Formula & System & Theory & Remark & Result \\
\hline
the gas-phase reaction CoCp(chd) → Co(chd) + Cp & chd: 1,3-cyclohexadiene & a collision-limit estimate on CCSD(T)//PBE0-D3(BJ) & not checked against measurements; a ground state's spin is unsure; a large T1 diagnostic & upper limit of log10 k∞ (k∞ in s⁻¹) at 200 °C -34.1; upper limit of log10 k∞ (k∞ in s⁻¹) at 300 °C -24.5; upper limit of log10 k∞ (k∞ in s⁻¹) at 400 °C -17.7 \\
gas-phase reaction Ga(NH2)3 → Ga(NH2)2 + NH2 & - & a collision-limit estimate on CCSD(T)//PBE0-D3(BJ) & not checked against measurements & upper limit of log10 k∞ (k∞ in s⁻¹) at 200 °C -23.0; upper limit of log10 k∞ (k∞ in s⁻¹) at 300 °C -15.7; upper limit of log10 k∞ (k∞ in s⁻¹) at 400 °C -10.7 \\
gas-phase reaction GaCl2(OCH2CF3) → GaCl2 + OCH2CF3 & - & a collision-limit estimate on CCSD(T)//PBE0-D3(BJ) & not checked against measurements & upper limit of log10 k∞ (k∞ in s⁻¹) at 200 °C -22.6; upper limit of log10 k∞ (k∞ in s⁻¹) at 300 °C -15.1; upper limit of log10 k∞ (k∞ in s⁻¹) at 400 °C -9.9 \\
gas-phase reaction PMe2(NHtBu) → PMe2 + NHtBu & - & a collision-limit estimate on PBE0-D3(BJ) & not checked against measurements & upper limit of log10 k∞ (k∞ in s⁻¹) at 200 °C -13.6; upper limit of log10 k∞ (k∞ in s⁻¹) at 300 °C -7.7; upper limit of log10 k∞ (k∞ in s⁻¹) at 400 °C -3.6 \\
the gas-phase reaction Ti(C5Me5)(OtBu)3 → Ti(C5Me5)(OtBu)2 + OtBu & - & a collision-limit estimate on PBE0-D3(BJ) & not checked against measurements & upper limit of log10 k∞ (k∞ in s⁻¹) at 200 °C -16.9; upper limit of log10 k∞ (k∞ in s⁻¹) at 300 °C -10.3; upper limit of log10 k∞ (k∞ in s⁻¹) at 400 °C -5.6 \\
the gas-phase reaction MoO2Cl2 → MoOCl2 + O & - & a collision-limit estimate on ωB97M-V//PBE0-D3(BJ) & not checked against measurements; unsure, as CCSD(T) disagrees & upper limit of log10 k∞ (k∞ in s⁻¹) at 200 °C -43.7; upper limit of log10 k∞ (k∞ in s⁻¹) at 300 °C -32.9; upper limit of log10 k∞ (k∞ in s⁻¹) at 400 °C -25.3 \\
gas-phase reaction SiF3(OH) → SiF2(OH) + F & - & a collision-limit estimate on ωB97M(2)//PBE0-D3(BJ) & not checked against measurements & upper limit of log10 k∞ (k∞ in s⁻¹) at 200 °C -56.9; upper limit of log10 k∞ (k∞ in s⁻¹) at 300 °C -43.9; upper limit of log10 k∞ (k∞ in s⁻¹) at 400 °C -34.7 \\
the gas-phase reaction [Be(OtBu)2]2 → 2 Be(OtBu)2 & - & a collision-limit estimate on ωB97M-V//PBE0-D3(BJ) & not checked against measurements & upper limit of log10 k∞ (k∞ in s⁻¹) at 200 °C -3.2; upper limit of log10 k∞ (k∞ in s⁻¹) at 300 °C 1.2; upper limit of log10 k∞ (k∞ in s⁻¹) at 400 °C 4.3 \\
gas-phase reaction Ca(Me-amd)2 → Ca(Me-amd) + Me-amd & Me-amd: N,N'-dimethylacetamidinato & a collision-limit estimate on ωB97M(2)//PBE0-D3(BJ) & not checked against measurements & upper limit of log10 k∞ (k∞ in s⁻¹) at 200 °C -26.1; upper limit of log10 k∞ (k∞ in s⁻¹) at 300 °C -18.0; upper limit of log10 k∞ (k∞ in s⁻¹) at 400 °C -12.3 \\
the gas-phase reaction InMe2(acac) → InMe2 + acac & acac: acetylacetonato & a collision-limit estimate on ωB97M-V//PBE0-D3(BJ) & not checked against measurements & upper limit of log10 k∞ (k∞ in s⁻¹) at 200 °C -23.6; upper limit of log10 k∞ (k∞ in s⁻¹) at 300 °C -15.9; upper limit of log10 k∞ (k∞ in s⁻¹) at 400 °C -10.5 \\
the gas-phase reaction [AgH]2 → 2 AgH & - & a collision-limit estimate on ωB97M-V//PBE0-D3(BJ) & not checked against measurements & upper limit of log10 k∞ (k∞ in s⁻¹) at 200 °C 3.5; upper limit of log10 k∞ (k∞ in s⁻¹) at 300 °C 5.5; upper limit of log10 k∞ (k∞ in s⁻¹) at 400 °C 6.9 \\
the gas-phase reaction SiHEt3 → SiHEt2 + Et & - & a collision-limit estimate on ωB97M-V//PBE0-D3(BJ) & not checked against measurements & upper limit of log10 k∞ (k∞ in s⁻¹) at 200 °C -20.3; upper limit of log10 k∞ (k∞ in s⁻¹) at 300 °C -13.2; upper limit of log10 k∞ (k∞ in s⁻¹) at 400 °C -8.2 \\
gas-phase reaction [Ti(NH2)4]2 → 2 Ti(NH2)4 & - & a collision-limit estimate on PBE0-D3(BJ) & not checked against measurements & upper limit of log10 k∞ (k∞ in s⁻¹) at 200 °C 10.6; upper limit of log10 k∞ (k∞ in s⁻¹) at 300 °C 12.5 \\
gas-phase reaction Ta(NtBu)H3 → Ta(NtBu)H2 + H & - & a collision-limit estimate on PBE0-D3(BJ) & not checked against measurements & upper limit of log10 k∞ (k∞ in s⁻¹) at 200 °C -18.5; upper limit of log10 k∞ (k∞ in s⁻¹) at 300 °C -12.3; upper limit of log10 k∞ (k∞ in s⁻¹) at 400 °C -7.9 \\
gas-phase reaction ZnMe(OiPr) → ZnMe + OiPr & - & a collision-limit estimate on ωB97M-V//PBE0-D3(BJ) & not checked against measurements & upper limit of log10 k∞ (k∞ in s⁻¹) at 200 °C -22.4; upper limit of log10 k∞ (k∞ in s⁻¹) at 300 °C -15.3; upper limit of log10 k∞ (k∞ in s⁻¹) at 400 °C -10.2 \\
gas-phase reaction Cr(CO)5(SMe2) → Cr(CO)4(SMe2) + CO & - & a collision-limit estimate on r2SCAN-D4//PBE0-D3(BJ) & not checked against measurements & upper limit of log10 k∞ (k∞ in s⁻¹) at 200 °C -0.1; upper limit of log10 k∞ (k∞ in s⁻¹) at 300 °C 3.1; upper limit of log10 k∞ (k∞ in s⁻¹) at 400 °C 5.3 \\